| Crystal | Space group | Method | Bandgap (r2SCAN, SOC included) [eV] |
|---|---|---|---|
| K3TlIn2Cl6 | C2/m | r²SCAN + spin-orbit coupling | 3.32 |